Computed values

| formula | symmetry | system | method | remark | result |
|---|---|---|---|---|---|
| Mg2TeSe | I-42d | Mn on Mg's site | r2SCAN+rVV10 with HSE06 band edges | further charges may be stable | unpaired electron count at charge +1 4; unpaired electron count at charge 0 5 |
| ZnSeO3 (zinc selenite) | No. 62 | O vacancy, 8d: 0.19, 0.08, 0.37 | r2SCAN with HSE06 band edges | further charges may be stable | unpaired electron count at charge +2 0.00; unpaired electron count at charge +1 1; unpaired electron count at charge 0 0.00; unpaired electron count at charge -2 0.00 |
| kyawthuite (bismuth antimonate) | - | O vacancy, 8f site, fractional coordinates 0.1, 0.09, 0.96 | r2SCAN with HSE06 band edges | further charges may be stable | unpaired electron count at charge +2 0.00; unpaired electron count at charge 0 0.00; unpaired electron count at charge -1 1; unpaired electron count at charge -2 0.00 |
| SnSrS3 | No. 62 | Sb-for-Sn substitution | r2SCAN with HSE06 band edges | - | unpaired electron count at charge +1 0.00; unpaired electron count at charge 0 1; unpaired electron count at charge -1 0.00 |
| Al4BaO7 | No. 31 | N-for-O substitution, 4b position, fractional coordinates 0.22, 0.86, 0.33 | r2SCAN with HSE06 band edges | - | unpaired electron count at charge +3 0.00; unpaired electron count at charge +2 1; unpaired electron count at charge +1 0.00; unpaired electron count at charge 0 1; unpaired electron count at charge -1 0.00 |
| AgAlO2 (silver aluminium oxide) | No. 194 | N-for-O substitution | r2SCAN with HSE06 band edges | - | unpaired electron count at charge 0 1; unpaired electron count at charge -1 0.00 |
| tetragonal dysprosium orthoniobate | - | O self-interstitial | r2SCAN with HSE06 band edges | - | unpaired electron count at charge +2 0.00; unpaired electron count at charge +1 1; unpaired electron count at charge 0 0.00; unpaired electron count at charge -2 0.00 |
| CdGeN2 (cadmium germanium nitride) | No. 33 | N-on-Ge antisite defect | r2SCAN with HSE06 band edges | - | unpaired electron count at charge +1 0.00; unpaired electron count at charge 0 1 |
| chalcopyrite magnesium silicon arsenide | - | O-for-As substitution | r2SCAN with HSE06 band edges | - | unpaired electron count at charge +1 0.00; unpaired electron count at charge 0 1; unpaired electron count at charge -1 0.00 |
| Hf4Ca3SrO12 | No. 6 | Al-for-Hf substitution, Wyckoff site 2c, atomic coordinates 0.99, 0.25, 0.46 | r2SCAN with HSE06 band edges | further charges may be stable | unpaired electron count at charge +2 1; unpaired electron count at charge 0 1; unpaired electron count at charge -1 0.00 |
| K2UO4 (potassium monouranate) | No. 139 | Ta-for-U substitution | r2SCAN with HSE06 band edges | - | unpaired electron count at charge +1 0.00; unpaired electron count at charge 0 1; unpaired electron count at charge -1 0.00 |
| Te2O3F2 | No. 2 | S-for-F substitution, 2i Wyckoff site with reduced coordinates (0.18, 0.46, 0.71) | r2SCAN+rVV10 with HSE06 band edges | further charges may be stable | unpaired electron count at charge +3 0.00; unpaired electron count at charge +1 0.00; unpaired electron count at charge 0 1; unpaired electron count at charge -1 0.00 |
| CH10AlFN2O6P2 | No. 63 | O-on-F antisite defect | r2SCAN+rVV10 with HSE06 band edges | further charges may be stable | unpaired electron count at charge +1 2; unpaired electron count at charge 0 1; unpaired electron count at charge -1 0.00 |
| CuSrSF | No. 129 | F vacancy | r2SCAN with HSE06 band edges | - | unpaired electron count at charge +1 0.00; unpaired electron count at charge 0 1 |
| MgZnSe2 | R3m | Mg vacancy | r2SCAN+rVV10 with HSE06 band edges | - | unpaired electron count at charge +2 0.00; unpaired electron count at charge -1 1; unpaired electron count at charge -2 0.00 |
| Ca6K2Si4O15 | No. 13 | Ca vacancy, 2e Wyckoff site, (x, y, z) = (0, 0.7, 0.25) | r2SCAN with HSE06 band edges | further charges may be stable | unpaired electron count at charge 0 0.00; unpaired electron count at charge -1 1; unpaired electron count at charge -2 0.00 |
| HgCd2Se2S | Cmc21 | N on S's site | r2SCAN+rVV10 with HSE06 band edges | - | unpaired electron count at charge 0 1; unpaired electron count at charge -1 0.00 |
| post-perovskite magnesium metagermanate | No. 63 | Cr-for-Mg substitution | r2SCAN with HSE06 band edges | further charges may be stable | unpaired electron count at charge +3 1; unpaired electron count at charge +2 2; unpaired electron count at charge +1 3; unpaired electron count at charge 0 4 |
| zinc-blende gallium(III) antimonide | No. 216 | Co interstitial | r2SCAN+rVV10 with HSE06 band edges | further charges may be stable | unpaired electron count at charge +1 2 |
| chalcopyrite AISe | No. 122 | Ag-on-In antisite defect | r2SCAN+rVV10 with HSE06 band edges | further charges may be stable | unpaired electron count at charge 0 2; unpaired electron count at charge -1 1 |
| DyTlSe2 | No. 166 | Tl-on-Se antisite defect | r2SCAN+rVV10 with HSE06 band edges | further charges may be stable | unpaired electron count at charge -3 0.00 |
| TbKS2 | No. 166 | S vacancy | r2SCAN+rVV10 with HSE06 band edges | further charges may be stable | unpaired electron count at charge +2 0.00; unpaired electron count at charge +1 1; unpaired electron count at charge 0 0.00 |
| Sb2TeSe2 | No. 160 | Mn-for-Sb substitution, site 3a: 0 0 0.21 | r2SCAN+rVV10 with HSE06 band edges | further charges may be stable | unpaired electron count at charge -1 5 |
| hexagonal InGaO3 | P63/mmc | N on O's site, site 2b at 0 0 0.25 | r2SCAN with HSE06 band edges | - | unpaired electron count at charge +3 2; unpaired electron count at charge +2 1; unpaired electron count at charge +1 0.00; unpaired electron count at charge 0 1; unpaired electron count at charge -1 0.00 |